Calculated properties

DFT (r2SCAN) run on BaNiAlSi2 in Pnma finished: ΔHf = -0.37 eV/atom
r2SCAN+U run on V2In4Fe8SrO24 in P-3m1 finished: net spin moment = 0.00 μB per atom
r2SCAN+U+rVV10 run on TiPb2O3 in P21/m, spin-paired calculation finished: volume = 16.0 Å³/atom
r2SCAN+rVV10 run on Mn3MoNbP5 in Pmn21 finished: volume = 14.1 Å³/atom
r2SCAN+rVV10 run on Sn2Sc2O5 in Pc finished: calculated density = 5.13 g/cm^3, formation energy with respect to competing phases = 85 meV atom⁻¹, cohesive energy (E_coh) = 6.03 eV/atom
r2SCAN+U+rVV10 run on Bi2NiHfO6 in R3 finished: net spin moment = 0.00 μB per atom
r2SCAN+DMFT at 600 K with no U on the anions run on NiLaO2 in C2/m, double counting: following, bands: r2scan, kelvin: 600 finished: magnetic-ion contribution to the states at the poorer edge of the DMFT gap (0 if there is no gap or a wide band sets it) = 54 %
DFT (r2SCAN) run on Co2NaN2 in P-3m1 finished: calculated density = 5.15 g/cm^3, cohesive energy (E_coh) = 4.00 eV/atom, DOS at the Fermi level = 0.473 per eV per atom